Calculated properties

* intermetallic CaLaZn (I4mm, tetragonal), (110) surface plane, 10.2-Å-thick slab: PBEsol density of states within about 0.2 eV of the Fermi level 1.174 states/eV per atom
* Ca3AsP2 (P-62m, hexagonal), neutral V_{Ca} (site 1 of 2), 36-atom simulation cell: r2SCAN mean outward shift of the defect site's first shell of neighbours 0.010 Å, largest shift of a host atom 0.148 Å